First-principles data

## WMoCu5Ir in Amm2, no. 38
PET-OMat-S (machine-learned potential) results
ΔH_f: 0.25 eV per atom

## GaAlO3 in Pm-3m, no. 221
DFT (PBE) results
ΔH_f: -1.53 eV per atom